Simulation summary

* tetragonal In$_2$Zn$_2$Ag in P4/mbm, No. 127: r2SCAN real part of the dielectric function at 633 nm -33, imaginary permittivity ε″ at 633 nm 19